We ran PBEsol+U on ZnMgSiO$_4$ in Cmc2$_1$, no. 36 (remark: doubtful: it includes the strain energy of another functional's geometry) and found that its mixing enthalpy with respect to Cmc21 Mg$_2$SiO$_4$ and Cmc21 Zn$_2$SiO$_4$ is 2.609 meV atom⁻¹. When MgZn3Si2O8 in Cm is calculated with DFT-HSE06 (remark: doubtful: the cell and its end members may not have kept one structure), the mixing enthalpy with respect to Cmc21 Mg$_2$SiO$_4$ and Cmc21 Zn$_2$SiO$_4$ is 1.083 meV atom⁻¹.